Simulation summary

KBaCoH6 in F-43m by r²SCAN → mean atomic volume 13.2 Å³ per atom
ilmenite CdTiO3 in R-3 by derived from the RPA on formation and cohesion (on r2SCAN's orbitals) → ΔE$_f$ per O atom (RPA) -4.13 eV
YCo$_2$Si in Pnma by r²SCAN → mean atomic volume 15.3 Å³ per atom
AgBiP$_2$S$_6$ in P$\bar{1}$ by r2SCAN+rVV10 → density ρ 4.33 g/cm³, decomposition energy (negative if stable) -11 meV/atom, cohesive energy 3.48 eV per atom
Y$_5$Ni$_2$Bi in I4/mcm by r²SCAN → K$_0$ 63 GPa
MnCoAl$_5$ in P4/mmm by r²SCAN → ΔH$_f$ -0.28 eV per atom
Ga$_2$GeO$_5$ in Pnnm by r2SCANh → calculated E$_g$ 4.30 eV
Si$_2$BP in P222$_1$ by AFQMC on cohesion (against r2SCAN+rVV10) → change in cohesive energy on going from DFT to auxiliary-field QMC -0.15 eV per atom
Mn$_2$Se$_3$ in C2/m by r2SCAN+rVV10 → magnetization M 1.60 Bohr magnetons per atom
LaFeSi in P4/nmm by r²SCAN → K$_0$ 63 GPa
SrCu$_3$Mn$_4$O$_{12}$ in Im$\bar{3}$ by HSE06 → energy separation between spin-up and spin-down conduction band minima 1.30 eV
Ta$_4$Mn$_3$Os(112) slab in Pmmm, NSP calculation by r²SCAN → vacuum work function 4.75 eV
YTaSi in P4/nmm by r²SCAN → density ρ 7.96 g/cm³, decomposition energy (negative if stable) -12 meV/atom, cohesive energy 6.26 eV per atom, density of states at the Fermi level 0.33 per eV per atom
B2 FeCo in Pm$\bar{3}$m by r2SCAN+DMFT at 600 K with a fixed double counting → magnetic-ion character at the poorer band edge in DMFT, set to 0 if gapless or if a wide band determines the gap 0.00 %, average long-lived magnetic moment of the Fe atoms from DMFT 2.37 μ_B
Ga$_2$Ti$_7$O$_6$(40$\bar{1}$) slab in C2/m by r²SCAN → vacuum work function 4.25 eV
Cu4TiS4 in I-42m by HSE06 → calculated E$_g$^dir 2.77 eV
NiSnSb$_2$ in P$\bar{1}$ by HSE06 → calculated E$_g$ 0.00 eV
AgZn$_2$BO$_4$ in I$\bar{4}$2m by HSE06 → calculated E$_g$ 2.13 eV
HfWO$_4$(11$\bar{1}$) slab in C2/m by r²SCAN → E$_{surf}$ 1.87 J/m^2
Ti$_8$O$_{13}$ in C2/m by r²SCAN (remark: the magnetic order is undecided) → maximum on-site magnetic moment 0.26 μ_B, magnetic polarization J 0.07 T, magnitude of the spin polarisation P at the Fermi energy 28 %, min(E$_{non}$-FM) − E$_{FM}$ -1 meV per magnetic atom
ilmenite sodium metaniobate by HSE06 → calculated E$_g$ 5.66 eV; vs experimental value: NaNbO3 (Pbcm): band gap = 3.48 eV
Na$_2$Sn(BO$_3$)$_2$ in R$\bar{3}$ by HSE06 → calculated E$_g$^dir 5.84 eV
K$_2$ZnSiTe$_4$ in I$\bar{4}$2m by a learned potential → energy above this phase of the lowest-lying other polymorph found by crystal structure prediction (both optimised with a machine-learned force field) 15 meV/atom
TaFeP in Pnma, (001) surface, no spin by r²SCAN → vacuum work function 4.25 eV
Sn3SbTe2 in Pnma by r2SCAN+rVV10 → density ρ 6.69 g/cm³, decomposition energy (negative if stable) 21 meV/atom, cohesive energy 3.21 eV per atom, density of states at the Fermi level 0.37 per eV per atom
CoRh in P4/mmm by r²SCAN → mean atomic volume 12.7 Å³ per atom
Ca6N3ClF2 in P-3m1 by r²SCAN → mean atomic volume 16.4 Å³ per atom
Sc$_4$PdZn$_3$ in P4/mmm by r²SCAN → magnetization M 0.00 Bohr magnetons per atom
quadruple perovskite NdCu3Fe4O12 by r2SCAN+U+rVV10 (remark: 4f moments left out) → maximum on-site magnetic moment 3.90 μ_B, magnetic polarization J 0.00 T, min(E$_{non}$-FM) − E$_{FM}$ -195 meV per magnetic atom
KGe2N3 in Cmc21 by r2SCAN+rVV10 → ΔH$_f$ -0.32 eV per atom
Y4GaS2 in Cmcm by r²SCAN → mean atomic volume 24.1 Å³ per atom
Hf$_3$Te$_4$(21$\bar{3}$0) slab in P6$_3$/m by r²SCAN → E$_{surf}$ 0.69 J/m^2